Crystal  Case  Theory  min. d(Ir–Ir), intracluster [Å]  d_min(F_surf) [Å]  net Bader charge of the cluster [e]  sum of the Hirshfeld spin moments of the cluster atoms [μB]  Cluster–support adhesion energy, E_adh (gas-phase cluster fixed in the adsorbed geometry as reference, positive for binding) [eV]
4-atom iridium cluster supported on fluorinated α-Al2O3(0001) at a bridging fluorine coverage of 15.3 nm⁻²  lowest in energy among the flat-lying isomers  r2SCAN+rVV10  2.31  3.31  0.08  8.0  0.51